Computed values

| Crystal | Space group | System | Theory | Remark | Result |
|---|---|---|---|---|---|
| Co2NiAl2 | R3m | - | r²SCAN | - | formation energy per atom -0.34 eV per atom |
| ZrPd3Ge2Si2 | Pm | - | PBEsol | - | electronic DOS in a window of about ±0.2 eV centered on the Fermi energy 0.366 states/eV per atom; VRH shear modulus G 31.60 GPa; modulus of elasticity (Hill average) 88.06 GPa; Poisson's ratio (Voigt–Reuss–Hill average) 0.393; polycrystalline longitudinal elastic wave velocity vl 4.723 km s⁻¹; aggregate shear-wave velocity VS 1.981 km s⁻¹ |
| Sn3Rh2RuU3 | P-6 | biaxial ε∥ = +1%, (0001) plane | r²SCAN | doubtful | net magnetization 0.70 Bohr magnetons per atom |
| Ge3Si4C3 | R3m | - | revTPSS | doubtful: it includes the strain energy of another functional's geometry | formation energy per atom 0.42 eV per atom |
| Al4SrBaS8 | C222 | biaxial ε∥ = -2%, (100) plane | TPSSh | - | calculated bandgap 4.74 eV |
| MnTa5 | Cmmm | (001) biaxial strain, ε∥ = -4.5%, ε⊥ = 0 | optB88-vdW | - | calculated bandgap 0.00 eV |
| Zr3GeP | Cmcm | - | HSEsol | - | volume 19.4 Å³ per atom |
| NbTi2N3 | Immm | biaxial ε∥ = -2%, (010) plane | optB88-vdW | - | electronic DOS in a window of about ±0.2 eV centered on the Fermi energy 0.435 states/eV per atom; strain energy 18.96 meV per atom; average in-plane stress (tensile positive) -15.81 GPa |
| B3Al5Sb7As | R3m | - | PET-MAD-S 1.6+D3(BJ) (machine-learned potential) | without LO-TO splitting | maximum zone-center phonon frequency (no LO-TO splitting) 552 cm-1 |
| Al3B4P5As2 | Imm2 | (010) biaxial strain, ε∥ = +1.5%, ε⊥ = 0 | r²SCAN | - | mean nearest-neighbour (NN) spacing 2.171 Å; shortest Al–X distance (X in the first shell) 2.312 Å; distance from Al to its farthest first-shell neighbor 2.405 Å |
| CaLaAgS2Se | Cmcm | - | GW (G0W0 from r²SCAN) | - | calculated bandgap 2.85 eV |
| VCs3Te4 | I-43m | - | LDA | - | wavenumber of the lowest-lying optical phonon at the Brillouin zone centre (negative if imaginary) 27.49 cm-1 |
| pseudocubic Si3P4 | P-43m | - | r²SCAN | - | reciprocal of the direction-averaged inverse hole effective mass 0.314 m₀; VRH shear modulus G 62.61 GPa; modulus of elasticity (Hill average) 148.8 GPa; C11 139.3 GPa; C12 49.47 GPa |
| Mo6Ru7 | R-3m | on the lattice of Mo6Co7 | r²SCAN | - | mean nearest-neighbour (NN) spacing 2.433 Å; mean first-shell distance at the Ru site 2.568 Å |
| CuMg3O4 | Cmmm | - | MACE-MPA-0 (machine-learned potential) | without LO-TO splitting | maximum zone-center phonon frequency (no LO-TO splitting) 513 cm-1 |
| Mg2BeCd3Se6 | P3m1 | - | LDA | doubtful: it includes the strain energy of another functional's geometry | formation energy per atom -0.74 eV per atom |